Within LAK ΔSCF on r2SCAN geometries, a Ga atom (with a share of the trapped electrons; neighbours O at 1.82, 2.00 and 2.01 Å; H at 2.18 Å; nearest metal Ga at 2.46 Å; 1.61 Å from the defect) at an O vacancy holding one H (charge -1; as H on metal; the missing O was bonded to 2 Ga and 1 Zn; nearest metals Ga at 1.6 Å, Ga at 1.7 Å, Zn at 2.1 Å, Zn at 2.6 Å and Zn at 3.5 Å) in a-GaZnO (Ga:Zn = 1:2) (remark: not checked against measurements; a learned potential made the glass; metals trap two of the electrons, and in HSE06 such forms are almost never as stable as charge +1; without the cell's charged background, about 0.2 eV higher per unit of positive charge) is found to have a core-level Ga 2p binding-energy shift (relative to its element's mean in the defect-free film) of -0.20 eV.
the gas-phase dissociation SnMe(NMe2)2⁺ → SnMe(NMe2)⁺ + NMe2 was studied in ωB97M-V//ωB97X-D3(BJ) (remark: not checked against measurements), where its dissociation energy at 0 K equals 2.45 eV.
The reaction Si-H + H2O → Si-OH + H2 of one molecule with one Si-H bond in a-SiN:H ([H] = 20 at.%, cell composition Si44N62H26) (at one 1.49 Å bond picked for a low transition state, with the attacked Si bonded to 1 H and 3 N, and the leaving H to 1 Si, at the transition state) was studied in r2SCAN+rVV10 (remark: the glass is a bond-switching model), where its Bader charge of the attacked Si equals 3.08 e, its Bader charge of the leaving H equals -0.58 e, its Bader charge of the molecule's O equals -1.40 e and its Bader charge of the transferred H equals 0.51 e.
monolayer α-In2Se3 (tetrahedral side down) atop monolayer α-In2Se3 (tetrahedral side up) in the AcBbA BcCaB arrangement (ε_biaxial = -1%, registry given bottom first, anions in caps) was studied in LDA (remark: not checked against measurements; a layer's own planes slip at some shifts, so it may keep its form only by symmetry), where its interlayer spacing between the facing atomic planes equals 2.911 Å, its electrostatic potential step (vacuum above minus below) equals -17.8 mV, its interlayer shear mode of rigid layers equals 12.6 cm-1, its interlayer breathing mode of rigid layers equals 22.3 cm-1 and its mean electrostatic potential at the upper layer's atoms minus the lower's equals -19.3 mV.